crystal & symmetry & system & functional & remark & result \\
\hline
InMo₃ & Cmmm & on the lattice of Nb3In & DFT-HSE06 & - & computed band gap Eg 0.00 eV \\
ordered MgSn₀.₅Ge₀.₅N₂ & Pmn2₁ & - & DFT-PBEsol & doubtful & hole effective mass (harmonic mean over directions) 0.639 m_0 \\
BiIn₂YSeS₃ & Pm & - & PET-OMAD-S (machine-learned potential) & - & lowest q = 0 optical phonon frequency ν_opt (minus sign if imaginary) 27.43 cm-1 \\
Zr3O & R-3c & - & HISS & - & lowest q = 0 optical phonon frequency ν_opt (minus sign if imaginary) 127.4 cm-1 \\
AlCu₂Ru & Pmmm & - & DFT-r2SCAN & - & mass per unit volume 8.455 g/cc; mean distance to the closest neighbouring atom 2.506 Å; a-axis length 3.155 Å; b-axis length 3.894 Å; cell parameter along the c axis 4.079 Å; average distance from the Ru site to its 12 nearest neighbors 2.635 Å \\
Mg₂CaP₂O₈ & P3̄ & on the lattice of SrMg2P2O8 & RS-DDH & - & computed band gap Eg 8.79 eV \\
CuInYMg & F4̄3m & - & PET-OMat-S (machine-learned potential) & - & volume 21.3 A^3/atom \\
K2ZnSnTe4 & I-42m & - & DFT-PBEsol & doubtful & ε(0) 13.5 \\